First-principles data

We ran PBEsol on a neutral Fe vacancy defect (VFe) (site 1 of 5) in strontium hexaferrite (SrFe12O19) (supercell size: 64 atoms, reference: pure elements) (remark: doubtful) and found that its formation energy E_f is 2.2 eV.

We ran HSE06 on In substituting for Al (site 1 of 5) in ScAl5N6 in P3m1 (1 in 20) and found that its energy of substitution is 3.5 eV.

When a (100)-oriented ordered Cd0.6Hg0.4S0.8Se0.2 surface in I-4m2 (8.3 Å thick film) is calculated with HSE06, the E_vac − E_VBM is 6.1 eV.

We ran AM05 on neutral antisite Ni on the Nb sublattice (NiNb) (14-fold site) in Nb3Ni2 in I4/mmm (niobium-rich, 25 atoms/cell) (remark: doubtful: it includes the strain energy of another functional's geometry) and found that its formation energy E_f is 0.5 eV.